| compound | case | method | ionization potential [eV] |
|---|---|---|---|
| WMoS4 | sheet, +2% biaxial strain in its plane | HSE06 hybrid DFT | 6.2 |